{"compound": "β-Ga2O3", "space_group": "C2/m", "system": "F replacing O paired with Fe replacing Ga, most stable geometry for each charge state", "method": "HSE06", "remark": "the pair may not be bound; the supercell may bias an open shell's anisotropy; not checked against measurements", "change in formation energy at a hydrostatic volume change of -1.5% (charge +2, Fermi level at the valence band top) [meV]": 16, "change in formation energy at a hydrostatic volume change of +1.5% (charge +2, Fermi level at the valence band top) [meV]": -21, "change in formation energy at -2% biaxial strain in the (001) plane (charge +2, Fermi level at the valence band top) [meV]": -23, "change in formation energy at +2% biaxial strain in the (001) plane (charge +2, Fermi level at the valence band top) [meV]": 186, "change in formation energy at -1% strain under uniaxial stress along [100] (charge +2, Fermi level at the valence band top) [meV]": -50, "change in formation energy at +1% strain under uniaxial stress along [100] (charge +2, Fermi level at the valence band top) [meV]": 51}
{"compound": "theta-Al2O3", "space_group": "C2/m", "system": "Si replacing Al paired with Si replacing Al, most stable geometry for each charge state", "method": "HSE06", "remark": "the pair may not be bound; not checked against measurements", "change in formation energy at a hydrostatic volume change of -1.5% (charge +2, Fermi level at the valence band top) [meV]": -58, "change in formation energy at a hydrostatic volume change of +1.5% (charge +2, Fermi level at the valence band top) [meV]": 52, "change in formation energy at -2% biaxial strain in the (001) plane (charge +2, Fermi level at the valence band top) [meV]": -55, "change in formation energy at +2% biaxial strain in the (001) plane (charge +2, Fermi level at the valence band top) [meV]": 42, "change in formation energy at -1% strain under uniaxial stress along [100] (charge +2, Fermi level at the valence band top) [meV]": 11, "change in formation energy at +1% strain under uniaxial stress along [100] (charge +2, Fermi level at the valence band top) [meV]": -16}